Calculations on the GaAs model cluster GaCl₂(H₂O)-AsH₂ at the second transition state of its gallium–arsenic bond scission by HBr in aqueous medium (3 further explicit waters, etchant at 1 mol/L, its parts already together, a path on which the metal first binds the new group; at this point: H transfer) with ωB97M-V/SMD//B3LYP-D4 yield a Ga-As Wiberg bond order (bond to the leaving group) of 0.82, an intrinsic atomic orbital charge on the central Ga of 0.60 e and an intrinsic atomic orbital charge on the leaving As of 0.21 e. Calculations on the first transition state for Ga–As bond cleavage in Ga(OH)₂(H₂O)-AsH₂ (GaAs cluster model) by HF in water (1 further explicit water, etchant at 1 mol/L, a path on which the metal first binds the new group; at this point: Ga-F forms and 2 H transfers) with ωB97M-V/SMD//B3LYP-D4 yield a Ga-As Wiberg bond order (bond to the leaving group) of 0.94, an intrinsic atomic orbital charge on the central Ga of 1.05 e, an intrinsic atomic orbital charge on the leaving As of -0.15 e and a Ga-F Wiberg bond order (forming bond) of 0.22.